compound & system & method & remark & result \\
\hline
Si(100)-(2×1), with one H on each dimer atom & reaction C4H10O3P* + H2 → BuPO3H2 + H* at a full inhibitor layer of butylphosphonic acid (bound by BuPO3H2 + H* → PC4H10O3* + H2; 5.1 per nm²), 1.18 nm² cell & HSE06-D3(BJ)//r²SCAN+rVV10 & r2SCAN+rVV10 missed its lab check on layers' densities and losses; from a constrained structure, not a true saddle & activation barrier (from the adsorbed state) 2.78 eV; transition-state energy (relative to the separated reactants) 2.71 eV \\
bare (100)-oriented Si$_{0.5}$Ge$_{0.5}$ surface reconstructed into a p(2×2) pattern of tilted dimers & reaction Si3H8 → SiH(SiH3)2* + H*, 1.22 nm² slab cell, gas phase at 10 Pa & transition-state theory on optB88-vdW//r²SCAN+rVV10 & r2SCAN+rVV10 missed its lab check on sticking probabilities; a lower path may exist; one random arrangement of the alloy & log10 of the net rate per site in s⁻¹, ignoring competing reactions (150 °C) 3.3; log10 of the net rate per site in s⁻¹, ignoring competing reactions (250 °C) 2.5; log10 of the net rate per site in s⁻¹, ignoring competing reactions (350 °C) 1.9; log10 of the net rate per site in s⁻¹, ignoring competing reactions (450 °C) 0.9 \\
clean W(110) & reaction Hf(NMe2)4 → Hf(NMe2)3* + NMe2* (Hf(NMe2)4 = tetrakis(dimethylamido)hafnium) at a full inhibitor layer of dichlorodimethylsilane (bound by SiMe2Cl2 → SiC2H6* + 2 Cl*; 2.0 per nm²), 1.48 nm² slab cell, gas phase at 10 Pa & transition-state theory on optB88-vdW//r²SCAN+rVV10 & not checked against measurements; the inhibitors move aside, over an unknown barrier; the product can fall back, so it assumes a further step that takes 1 s; with estimated vibrations & log10 of the net rate per site in s⁻¹, ignoring competing reactions (150 °C) -5.7; log10 of the net rate per site in s⁻¹, ignoring competing reactions (250 °C) -7.6; log10 of the net rate per site in s⁻¹, ignoring competing reactions (350 °C) -9.5 \\
clean a-HfO$_{2}$ surface & tricarbonyl(trimethylenemethane)ruthenium adsorbed on a full inhibitor layer of butanethiol (bound by BuSH → C4H9S* + H*; 0.8 per nm²), A = 1.19 nm² per cell & r²SCAN+rVV10 & not checked against measurements; one patch of a glass that a learned potential made & molecular adsorption energy (negative if bound) -1.16 eV \\
F/TiN(111) (1 ML, adsorbed at the next-layer N sites) & reaction F* + HfCp(NMe2)3 → NMe2* + Hf(C5H5)F(NMe2)2 (HfCp(NMe2)3 = (cyclopentadienyl)tris(dimethylamido)hafnium), A = 0.93 nm² per cell & r²SCAN+rVV10 & - & length of the new N-Ti bond in the product 2.20 Å \\
a-SiO$_{2}$ slab with 4.1 surface OH per nm² & reaction O-H* + Ru(tmm)(CO)3 → O-Ru(CO)3(tmm·H)* (Ru(tmm)(CO)3 = tricarbonyl(trimethylenemethane)ruthenium) at a full inhibitor layer of (dimethylamino)dimethyl(octyl)silane (bound by SiMe2(nOct)(NMe2) + H* → SiC10H23* + C2H7N; 2.8 per nm²), 1.45 nm² slab cell, gas phase at 10 Pa & transition-state theory on rev-vdW-DF2//r²SCAN+rVV10 & not checked against measurements; from a constrained structure, not a true saddle; one patch of a glass that a learned potential made; the slab has a lower form; with estimated vibrations & Arrhenius activation energy of the reaction from the adsorbed state (250 °C) 4.35 eV; log10 of the rate constant of the reaction from the adsorbed state in s⁻¹ (250 °C) -30.0; log10 of the reaction probability per collision (250 °C) -41.9 \\
a-Si$_{3}$N$_{4}$ with 4.3 F/nm² and 4.3 NH/nm² & reaction Ru(dmbd)(CO)3 → RuC9H10O3* (in which the surface's Si-N bond parts; Ru(dmbd)(CO)3 = tricarbonyl(2,3-dimethylbutadiene)ruthenium), A = 1.16 nm² per cell & HSE06-D3(BJ)//r²SCAN+rVV10 & r2SCAN+rVV10 missed its lab check on barriers; its edge-sharing tetrahedra may be unusually reactive; one patch of a glass that a learned potential made; the slab has a lower form & activation barrier (from the adsorbed state) 2.17 eV; transition-state energy (relative to the separated reactants) 1.26 eV \\
bare Ru(10-10) & reaction Ru(EtCp)2 → C14H17Ru* + H* (by C-H scission; Ru(EtCp)2 = bis(ethylcyclopentadienyl)ruthenium), 0.92 nm² cell & optB88-vdW//r²SCAN+rVV10 & not checked against measurements; its electronic state is in doubt; r2SCAN+rVV10's magnetism here may be an artefact & reaction energy (from the separated reactants to the adsorbed products) -3.75 eV \\
a-MoO$_{3}$ with 4.1 OH/nm² (Mo native oxide model) & reaction Ru(tmm)(CO)3 → Ru(tmm)(CO)2* + CO (Ru(tmm)(CO)3 = tricarbonyl(trimethylenemethane)ruthenium) at a full inhibitor layer of (dimethylamino)trimethylsilane (bound by SiMe3(NMe2) + H* → SiC3H9* + C2H7N; 2.7 per nm²), less one molecule per cell,, 1.46 nm² slab cell, gas phase at 10 Pa & transition-state theory on optB88-vdW//r²SCAN+rVV10 & not checked against measurements; a structure isn't fully relaxed; from a constrained structure, not a true saddle; one patch of a glass that a learned potential made; with estimated vibrations & log10 of the net rate per site in s⁻¹, ignoring competing reactions (250 °C) -7.4; log10 of the net rate per site in s⁻¹, ignoring competing reactions (350 °C) -6.2 \\
clean Ir(111) & reaction Hf(NMe2)4 → C8H23HfN4* + H* (by C-H scission; Hf(NMe2)4 = tetrakis(dimethylamido)hafnium) at a full inhibitor layer of aniline (bound by aniline → aniline*; 1.3 per nm²), less one molecule per cell,, 1.59 nm² slab cell, gas phase at 10 Pa & transition-state theory on optB88-vdW//r²SCAN+rVV10 & not checked against measurements; assumes that the H is carried off; with estimated vibrations & log10 of the net rate per site in s⁻¹, ignoring competing reactions (150 °C) 4.1; log10 of the net rate per site in s⁻¹, ignoring competing reactions (250 °C) 4.1; log10 of the net rate per site in s⁻¹, ignoring competing reactions (350 °C) 4.0 \\
clean Cu(100) & bis(ethylcyclopentadienyl)ruthenium adsorbed on a full inhibitor layer of aniline (bound by aniline → C6H6N* + ½ H2; 3.9 per nm²), less one molecule per cell,, A = 1.01 nm² per cell & optB88-vdW//r²SCAN+rVV10 & not checked against measurements; crowded by its periodic images & molecular adsorption energy (negative if bound) -1.16 eV \\
amorphous WO3 with 4.1 OH per nm² (a model of tungsten's native oxide) & reaction C2H5O* + H2 → EtOH + H* at a full inhibitor layer of ethanol (bound by EtOH + OH* → C2H5O* + H2O; 3.4 per nm²), 1.46 nm² cell & r²SCAN+rVV10 & one patch of a glass that a learned potential made & H-O distance at the transition state (a bond that the reaction forms) 1.30 Å; H-W distance at the transition state (a bond that the reaction forms) 1.84 Å; H-H distance at the transition state (a bond that the reaction breaks) 0.94 Å; O-W distance at the transition state (a bond that the reaction breaks) 2.08 Å; lower bound on the transition state's imaginary frequency 1029 cm-1; zero-point correction to the transition-state energy (relative to the separated reactants) 0.14 eV \\
clean Mo(110) & reaction Ru(cymene)(chd) → Ru(cymene)* + chd* (Ru(cymene)(chd) = (1,3-cyclohexadiene)(p-cymene)ruthenium), A = 1.12 nm² per cell & optB88-vdW//r²SCAN+rVV10 & not checked against measurements & reaction energy (from the separated reactants to the adsorbed products, with the surface annealed) -4.20 eV \\
amorphous Al2O3 with 7.2 OH per nm² & MoO2Cl2 adsorbed on a full inhibitor layer of (dimethylamino)dimethyl(octyl)silane (bound by SiMe2(nOct)(NMe2) + H* → SiC10H23* + C2H7N; 2.7 per nm²), 1.11 nm² cell, gas at 10 Pa & transition-state theory on ωB97M-V//r²SCAN+rVV10 & not checked against measurements; one patch of a glass that a learned potential made; the slab has a lower form; with estimated vibrations & log10 of the equilibrium fractional coverage by the intact molecule, ignoring reactions (400 °C) -8.5 \\
hydroxylated monoclinic ZrO2(-111), with 4.5 bridging OH per nm² & reaction O-H* + MoCl5 → O-MoCl4* + HCl at a full inhibitor layer of ethanol (bound by EtOH + OH* → C2H5O* + H2O; 4.5 per nm²), less one molecule per cell,, 1.33 nm² cell, gas at 10 Pa & transition-state theory on r²SCAN+rVV10 & not checked against measurements; with estimated vibrations & Arrhenius activation energy of the reaction from the adsorbed state (400 °C) 0.27 eV; log10 of the prefactor of the reaction from the adsorbed state in s⁻¹ (400 °C) 13.6; log10 of the rate constant of the reaction from the adsorbed state in s⁻¹ (400 °C) 11.6; log10 of the reverse rate constant in s⁻¹ (400 °C) 8.2; log10 of the reaction probability per collision (400 °C) 0.0 \\
amorphous Ta2O5 with 4.7 OH per nm², carrying the product of O-H* + Mo(PhEt)2 → O-Mo(PhEt)(PhEt·H)* & reaction Mo(PhEt)(PhEt·H)* + H2 → MoH(PhEt)(PhEt·H)* + H* (with that H on an atom that held the fragment), 1.27 nm² cell, gas at 10 Pa & transition-state theory on r²SCAN+rVV10 & not checked against measurements; a higher saddle may lie on the way; a lower path may exist; includes a rearrangement of the surface; one patch of a glass that a learned potential made; the adsorbed and transition states count from slightly different forms of the surface; the precursor's own reaction is doubtful; the reference surface isn't in its lowest form; the slab has a lower form; the surface rearranged as it relaxed; with estimated vibrations & log10 of the prefactor of the reaction from the adsorbed state in s⁻¹ (250 °C) 13.3; log10 of the rate constant of the reaction from the adsorbed state in s⁻¹ (250 °C) 1.4 \\